Calculated properties

Q: What does scalar-relativistic r²SCAN give for an isolated system of one neutral chromium atom and one neutral tellurium atom (lowest electronic state found, unrestricted calculation)?
A: The spin-squared expectation value ⟨S²⟩ at 0.7 Å is 2.02, the spin-squared expectation value ⟨S²⟩ at 0.8 Å is 2.01, the spin-squared expectation value ⟨S²⟩ at 0.9 Å is 2.00, the spin-squared expectation value ⟨S²⟩ at 1 Å is 2.01, the spin-squared expectation value ⟨S²⟩ at 1.1 Å is 6.01 and the spin-squared expectation value ⟨S²⟩ at 1.2 Å is 6.01.

Task: estimate the ωB97M-V/SMD//B3LYP-D4 result for the aqueous cleavage of the Si-H bond of SiH2(SiH3)-H (a cluster model of silicon) by HF2⁻ (3 further explicit waters, etchant at 1 mol/L, associative path) (remark: this method missed its lab check).
Answer: electronic energy change on forming the reactant complex from the isolated reactants -15.7 kJ mol⁻¹, electronic energy ΔE of transition state 1 (2 hydrogen transfers and Si–F bond formation) referenced to the free reactants 15.6 kJ mol⁻¹, electronic energy of the adduct intermediate relative to the separated reactants 11.0 kJ mol⁻¹, TS2 electronic energy referenced to the free reactants (Si-H bond-breaking and H-transfer step) 24.9 kJ mol⁻¹ and E_elec(PC) rel. to isolated reactants -91.0 kJ mol⁻¹

Q: What does r2SCAN give for interstitial oxygen near the interface between amorphous SiO2 and the underlying amorphous InGaZnO4 (2.9 Å into the amorphous InGaZnO4 from interface 2, bonded to 2 O + 1 Zn at charge +2, bonded to 1 In + 1 Si + 2 Zn at charge -2) (remark: one site in one model; a metastable level in HSE06; the glass itself may hold the carrier; includes a wider rearrangement of the stack; not converged with the cell's size; an unsure charge correction; its depth differs with its charge; the same calculation in HSE06 missed its lab check)?
A: The thermodynamic transition level ε(-1/-2) relative to the valence band maximum of amorphous InGaZnO4 is 0.73 eV.

Task: estimate the ωB97X-D3(BJ) result for the gas-phase protolysis RuCp2 + HCl → RuCpCl + CpH.
Answer: Ru–C interatomic distance for the bond that reacts in the first reactant 2.17 angstrom, MBO of the reacting Ru–C bond in reactant 1 2.44, Hirshfeld atomic charge on ruthenium in reactant 1 0.30 e, H–Cl bond length (reacting bond, second reactant) 1.28 angstrom and Mayer's bond order for the reacting hydrogen-chlorine bond in the second-listed reactant 0.99